Within HSE06 on r2SCAN geometries, a Ga atom (bonded to 4 O at 1.81 to 1.88 Å) in amorphous InGaZnO4 with a low mass density of 4.75 g cm⁻³ (non-defective cell, melt-quench realization 3) (remark: such values missed their lab check; a learned potential made the glass; the sign means little, as η is near 1) is found to have a ⁷¹Ga quadrupole coupling constant (C_Q) of -9.3 MHz.
A Ga atom (bonded to 5 O; to 4 O without the defect; 3.81 Å from the defect) at an O vacancy holding one H (charge -1; as H on metal; the missing O was bonded to 3 Ga; nearest metals Ga at 1.7 Å, Ga at 1.9 Å, Ga at 2.3 Å, Ga at 3.4 Å and Ga at 3.6 Å) in amorphous Ga2O3 was studied in r2SCAN meta-GGA (remark: such values missed their lab check; a learned potential made the glass; metals trap two of the electrons, and in HSE06 such forms are almost never as stable as charge +1), where its ⁷¹Ga quadrupole coupling constant (C_Q) equals 10.2 MHz and its quadrupole asymmetry parameter η equals 0.50.